Simulation summary

formula, case, functional, remark, thermochemical threshold energy at 0 K [eV]
"the gas-phase ion-pair formation e⁻ + Rh(acac)(C4H6) → Rh(acac)⁻ + 1,3-C4H6⁺ + e⁻", "acac: acetylacetonato, ligand: butadiene", PBE0-D3(BJ)//ωB97X-D3(BJ), not checked against measurements; a ground state's spin is unsure, 11.16
gas-phase electron-impact dissociative ionization e + CoBr(CO) → CoBr⁺ + CO + 2e, -, ωB97M-V//ωB97X-D3(BJ), not checked against measurements, 10.17